Formula  Symmetry  System  Functional  ¹⁷O principal hyperfine coupling constant (smallest in magnitude) [MHz]  ¹⁷O principal hyperfine coupling constant (middle by magnitude) [MHz]  Largest-magnitude principal value of the ¹⁷O hyperfine tensor [MHz]  A_iso^core(¹⁷O) [MHz]
monoclinic zirconium dioxide  -  chromium replacing zirconium, charge 0, spin 1, about C1 symmetry, nucleus: O with 1 Cr at 1.80 Å and 2 Zr at 2.15 to 2.20 Å, 1.8 Å from the atom with the most spin  HSE  -6.50  8.18  14.7  -2.65
alpha-quartz silicon dioxide  -  lithium at an interstitial site complexed with boron replacing silicon, charge +1, spin 1/2, about C1 symmetry, nucleus: O with 1 Si at 1.67 Å and 1 Li at 1.90 Å, with the most spin  HSE  88.1  89.2  -310  111
ordered Hf0.5Zr0.5O2  Pc  hydrogen at an interstitial site complexed with titanium replacing hafnium, polar orthorhombic phase, Hf and Zr in alternate (001) planes, charge 0, spin 1/2, about C1 symmetry, nucleus: O with 1 Ti at 2.08 Å, 2 Zr at 2.13 to 2.24 Å and 1 Hf at 2.21 Å, 2.08 Å from the atom with the most spin  HSE  -1.88  4.97  5.14  0.46
alpha-Al2O3  R-3c  C on Al's site next to La on Al's site, charge +2, spin 1/2, about C1 symmetry, nucleus: O with 4 Al at 1.85 to 1.98 Å, 4.83 Å from the atom with the most spin  HSE  -0.17  -0.19  -9.66  2.46